Calculated properties

With r2SCAN+rVV10 with HSE06 band edges, we obtain for the Ga2O3(100) (C2/m)/MnO2(110) (P42/mnm) heterojunction an Ev(Ga2O3) - Ev(MnO2) of 0.384 eV and an Ec(Ga2O3) - Ec(MnO2) of 2.78 eV.
With r2SCAN+rVV10, we obtain for Ir(111) (Fm-3m)/SiO2(01-11) (P3221), lattice match 2 (remark: this method failed a lab check: work of separation) a W_sep of 1.31 J/m^2.